Simulation summary

| Formula | Space group | System | Method | Remark | Result |
|---|---|---|---|---|---|
| a-InGaZnO4 (low density, 5.53 g/cc) | - | Ga atom (with a share of the trapped electrons; neighbours O at 1.87, 1.87 and 1.88 Å; nearest metal In at 2.60 Å; 3.42 Å from the defect) at interstitial H (charge -1; as a hydroxyl; nearest metals Zn at 2.3 Å, In at 2.6 Å, Zn at 2.9 Å, In at 2.9 Å and Ga at 2.9 Å) | r2SCAN meta-GGA | not checked against measurements; a learned potential made the glass; metals trap two of the electrons, and in HSE06 such forms are almost never as stable as charge +1; without the cell's charged background, about 0.2 eV higher per unit of positive charge; with the core hole its sign may differ | initial-state Ga 1s core-level binding energy shift relative to the Ga average in the defect-free film 0.16 eV; initial-state contribution to the Ga 1s binding energy shift, referenced to the same atom with no defect present 0.25 eV |
| gaseous PdCl2(PMe3)⁻ | - | doublet, anion of: dichloro(trimethylphosphine)palladium | ωB97X-D3(BJ) | - | Hirshfeld atomic charge of Pd 0.34 e; minimum Hirshfeld charge on a single Cl atom -0.65 e; highest Hirshfeld charge on any Cl atom -0.62 e; Hirshfeld charge on the trimethylphosphine ligand -0.07 e; Hirshfeld ρs(Pd) 0.69; unpaired spin population on each chlorine from Hirshfeld analysis 0.08 |
| clean W(110) | - | surface W atom (bonded to 10 W, and to Si of the adsorbate; 0.1 Å above the adsorbate-free surface's top heavy atom) beside the adsorbed product of the step SiH2Cl2 → SiH2Cl* + Cl*, θ = 0.88 nm⁻² | RPBE ΔSCF on r2SCAN+rVV10 geometries | its lab check passed, but had no case like this; the product may have lower forms | W 4f7/2 core-electron binding energy (CEBE) from EF on a scale anchored to one measured line 31.12 eV; W 4f7/2 binding energy shift relative to the substrate peak -0.28 eV |
| amorphous phase of In-Ga-Zn-O with 1:1:2 cation stoichiometry | - | O atom (bonded to 1 Ga and 2 Zn; 3.43 Å from the defect) at interstitial H (charge -1; as a hydroxyl; nearest metals Zn at 2.3 Å, Zn at 2.5 Å, Zn at 2.6 Å, In at 2.9 Å and Zn at 2.9 Å) | r2SCAN meta-GGA | such values missed their lab check; a learned potential made the glass; it may ionize in a larger cell; metals trap two of the electrons, and in HSE06 such forms are almost never as stable as charge +1; includes a lasting rearrangement of the glass | oxygen-17 quadrupolar coupling C_Q 4.72 MHz; electric field gradient asymmetry parameter 0.43 |
| non-crystalline SiO2 with 4.1 surface OH groups per square nanometer | - | reaction [C4H9O3P]H* + RuCp2 → [C4H9O3P]Ru(C5H5)* + CpH (RuCp2 = bis(cyclopentadienyl)ruthenium) at a full inhibitor layer of butylphosphonic acid (bound by BuPO3H2 + OH* → PC4H10O3* + H2O; 3.4 per nm²), cell footprint 1.45 nm² | ωB97M-V//r2SCAN+rVV10 | not checked against measurements; one patch of a glass that a learned potential made; the slab has a lower form | transition-state energy relative to the separated reactants 1.81 eV; activation energy from the adsorbed state 2.73 eV; reaction energy with the products still adsorbed, referenced to the separated reactants 0.52 eV; ΔE, separated reactants → separated products 1.54 eV |
| non-crystalline HfO2 with 6.7 surface OH groups per square nanometer | - | reaction FC6H4NH2 → FC6H4NH2* (which only swaps a proton with the surface), A = 1.19 nm², P = 10 Pa | transition-state theory on r2SCAN+rVV10 | this method missed its lab check on sticking probabilities; a lower path may exist; one patch of a glass that a learned potential made; the saddle may be that of another motion; the step only swaps a proton, and leaves the molecule whole | Arrhenius activation energy referenced to the adsorbed state at 250 °C 1.13 eV; log10(A / s⁻¹) for the reaction from the adsorbed state at 250 °C 13.1; base-10 logarithm of the unimolecular rate constant from the adsorbed state in s⁻¹ at 250 °C 2.2; log10 of the site-normalized forward reaction rate in s⁻¹ at 250 °C, treating the reaction as irreversible 0.6 |
| breaking of the Si-Ge bond in a cluster model of SiGe, Si(GeH3)(OH)2-GeH3, on reaction with OH⁻ in the aqueous phase | - | associative attack at 1 molar etchant, with 3 more water molecules included explicitly | ωB97M-V/SMD//B3LYP-D4 | this method missed its lab check; ωB97M-V's barriers for Ge and SiGe are far above those from measured etch rates | effective activation Gibbs energy at 25 °C (maximum rise above the lowest preceding minimum, reactants included) 49.2 kJ/mol; decadic logarithm of the Eyring–Polanyi rate per bond in s⁻¹ at 25 °C with etchant at 1 mol dm⁻³ 4.2; log10 k_Eyring (second order, per bond, k in L mol⁻¹ s⁻¹, dilute limit, 25 °C) 6.2 |
| Al(CH3)3 adsorbed on the Al/Ir-terminated IrAl(110) surface | - | - | rev-vdW-DF2 | this method missed its lab check on binding energies; a bond is so stretched that an adsorbate may be little more than its pieces; some starts fell apart, so it may be short-lived | harmonic-oscillator adsorption free energy at 10 Pa, 200 °C -0.47 eV; harmonic-oscillator adsorption free energy at 10 Pa, 300 °C -0.20 eV; harmonic-oscillator adsorption free energy at 10 Pa, 400 °C 0.06 eV |
| reaction HI* + O* → OH* + I* on Al/Sc-terminated Al3Sc(111) | - | - | r2SCAN+rVV10//rev-vdW-DF2 | not checked against measurements | ΔE of reaction with adsorbates at infinite separation -0.83 eV |
| amorphous silicon oxycarbide with 9% C and no H (modelled as Si42C10O64) | - | one N2 molecule, at one cell's bottleneck, in a ring of 6 Si, 1 C and 5 O atoms, centred 1.73 Å from the nearest atom of the undisturbed glass, closest contact N to O 2.29 Å | r2SCAN+rVV10 | the glass is a bond-switching model; for the intact gas, which may also react with the glass | length of the diffusive jump over the energy barrier 8.2 Å; maximum net displacement of a glass atom in the jump over the barrier 0.0 Å; single-hop migration barrier from the shallower site (coarser settings) 3.06 eV; diffusion barrier of that individual hop from its more stable site, with coarser settings 3.11 eV |
| gas-phase dissociative electron attachment e⁻ + Cu(acac) → Cu⁻ + acac | - | acac: acetylacetonato | r2SCAN-D4//ωB97X-D3(BJ) | not checked against measurements | 0 K thermochemical threshold energy 2.23 eV |
| H3PO4 attack on a SiF3-OSi(OSiH3)3 cluster representing SiO2 with Si–O bond rupture in aqueous medium | - | microsolvated by 3 extra waters, 1 mol/L etchant, associative route, not the most favorable path found | r2SCAN-D4/SMD//B3LYP-D4 | this method missed its lab check | effective activation Gibbs energy at 25 °C (maximum rise above the lowest preceding minimum, reactants included) 49.7 kJ/mol |
| gaseous BMe(OMe) | - | name: methoxo(methyl)boron | ωB97X-D3(BJ) | - | Hirshfeld atomic charge of B 0.13 e; Hirshfeld charge on the CH₃ ligand -0.06 e; charge on the MeO ligand from Hirshfeld population analysis -0.07 e; Hirshfeld ρs(B) 0.73; Hirshfeld spin population of the methyl group 0.13; Hirshfeld spin density on the methoxy group 0.14 |
| HfO2 in the tetragonal P42/nmc structure with Al replacing 12.5% of the cations, charge-balanced by vacancies on 3.12% of the O sites | - | Hf28Al4O62 SQS supercell, one configuration, matched to the polar phase's (111) plane at 0% biaxial strain, own lowest-energy orientation | r2SCAN+rVV10 | not checked against measurements; the tetragonal cell is distorted, and is tetragonal only on average | computed band gap (counting any defect levels) 4.71 eV |
| gas-phase dissociation ZnEt(OtBu) → Zn(OtBu) + C2H5 | - | - | ωB97M-V//ωB97X-D3(BJ) | not checked against measurements | bond dissociation energy D_0 2.99 eV |
| the reaction SiOH* → OH* + Si* on Ru(10-15) | - | - | rev-vdW-DF2 | not checked against measurements | ΔE of reaction with adsorbates at infinite separation -0.03 eV |
| indium antimonide (InSb) | F-43m | Sb on In's site at the intrinsic stacking fault on (111), charge state 0 | HSE06 on r2SCAN geometries (VASP) | not checked against measurements; the reference site may not be converged | segregation energy at the site closest to the fault plane (negative = bound) -0.055 eV |
| gas-phase abstraction Ir(acac)(CO)2 + H → Ir(CH3C(O)CHC(CH2)O)(CO)2 + H2 | - | acac: acetylacetonate | PW6B95-D3(BJ)//ωB97X-D3(BJ) | the same calculation in ωB97M-V missed its lab check on activation energies | enthalpy of activation at 298 K (doublet pathway, from separated reactants) 19.1 kJ/mol |
| Si2 on Si-terminated RhSi(011) (MnP prototype, axes b < a < c) | - | - | optB88-vdW//rev-vdW-DF2 | the same calculation in rev-vdW-DF2 missed its lab check | formation energy referenced to gas-phase SiH4 and H2 -0.46 eV |
| amorphous In-Zn oxide (In:Zn = 2:1) | - | O atom (bonded to 3 In and 1 Zn; 3.28 Å from the defect) at an O vacancy (charge 0; the missing O was bonded to 3 In and 1 Zn; nearest metals In at 1.7 Å, Zn at 1.8 Å, In at 2.2 Å, In at 3.0 Å and In at 3.3 Å) | r2SCAN meta-GGA | such values missed their lab check; a learned potential made the glass; it may ionize in a larger cell | oxygen-17 quadrupolar coupling C_Q -2.60 MHz; electric field gradient asymmetry parameter 0.61 |
| SiMe2(NMe2)2 adsorbed on a free sheet of graphene | - | coverage 0.77 per nm², intact | r2SCAN+rVV10 | not checked against measurements | adsorption energy, negative when adsorption is favourable -0.53 eV |
| gas-phase electron-impact dissociative ionization e + TaO(NH2) → Ta(NH2)⁺ + O + 2e | - | - | CCSD(T)//ωB97X-D3(BJ) | not checked against measurements; a large triples correction; a ground state's spin is unsure | 0 K thermochemical threshold energy 15.13 eV |
| gas-phase reaction Ru(cod)(CO)3 → Ru(CO)3 + cod | - | cod: 1,5-cyclooctadiene | a collision-limit estimate on PBE0-D3(BJ) with Lindemann falloff | not checked against measurements | lg(k_upper / s⁻¹) at 300 °C, 100 Pa of N2 -1.5 |
| I/RuAl(110) with 1.0 I atoms nm⁻² adsorbed on the originally clean surface | - | removal of one surface atom as Ru(g), simulation cell with a 1.00 nm² cross-section parallel to the surface | rev-vdW-DF2//r2SCAN+rVV10 | not checked against measurements; an upper bound; its electronic state is in doubt; r2SCAN+rVV10's magnetism here may be an artefact | removal energy at the easiest site found, with any ligands taken from the surface 7.82 eV |